DFT results

Bi6MnSe10 (bismuth manganese selenide) in R-3m; r2SCAN+rVV10; electron effective mass m_n* (density of states): 0.22 mₑ; N_C (300 K): 2.6e+18 per cm³; gap to the next-higher conduction band in the same spin channel: 0.08 eV; ΔE from CBM to opposite-spin CBM: 0.01 eV; m_h*: 0.85 mₑ; m_dh*: 0.74 mₑ
C4H8N10O6 in P-1; r2SCAN+rVV10; electron effective mass m_n* (density of states): 13 mₑ; N_C (300 K): 1.2e+21 per cm³; gap to the next-higher conduction band: 0.27 eV; m_h*: 20 mₑ; m_dh*: 11 mₑ; hole effective density of states (Nv) at room temperature: 8.9e+20 per cm³
Sr2GaNbO6 (strontium gallium niobium oxide) in I4/m; r2SCAN meta-GGA; electron effective mass m_n* (density of states): 5.6 mₑ; N_C (300 K): 3.3e+20 per cm³; gap to the next-higher conduction band: 0.00 eV; m_h*: 1.9 mₑ; m_dh*: 6.6 mₑ; hole effective density of states (Nv) at room temperature: 4.2e+20 per cm³
Nd4V5Si4O22 in P-1; r2SCAN+U; electron effective mass m_n* (density of states): 2.2 mₑ; N_C (300 K): 8.2e+19 per cm³; gap to the next-higher conduction band in the same spin channel: 0.24 eV; ΔE from CBM to opposite-spin CBM: 0.75 eV; m_h*: 2.5 mₑ; m_dh*: 3.8 mₑ